First-principles data

- α-Al2O3 [R-3c], Ca on Al's site next to interstitial H, charge +1, spin 1/2, about C1 symmetry, nucleus: Al with 6 O at 1.85 to 1.98 Å, 1.87 Å from the atom with the most spin: PBEsol on HSE06 geometries (remark: the isotropic part lacks core polarization) ²⁷Al Fermi contact coupling A_iso -10.5 MHz, ²⁷Al anisotropic hyperfine constant b (A∥ = a + 2b) 0.65 MHz
- w-aluminum nitride, Al-site Ga adjacent to Al-site Li, charge +1, spin 3/2, about Cs symmetry, nucleus: Al with 4 N at 1.87 to 1.89 Å, 1.89 Å from the atom with the most spin, mean of 2 alike: DD-PBE0 on HSE06 geometries (remark: the isotropic part lacks core polarization) ²⁷Al Fermi contact coupling A_iso -8.70 MHz, ²⁷Al anisotropic hyperfine constant b (A∥ = a + 2b) 0.39 MHz